[ωB97M-V//ωB97X-D3(BJ)] reaction intermediate of TaHBr4 + BH3 → TaH2Br3 + BH2Br (ligand exchange, gas phase), spin singlet, original and newly formed bonds coexisting (remark: not checked against measurements): 298 K enthalpy referenced to the isolated reactants = -72.5 kJ mol⁻¹
[PBE0-D3(BJ)//ωB97X-D3(BJ)] TiI4···CH3SH precursor complex on the gas-phase protolysis pathway to Ti(CH3S)I3 + HI, in the singlet electronic state (remark: not checked against measurements): 298 K enthalpy referenced to the isolated reactants = -40.7 kJ mol⁻¹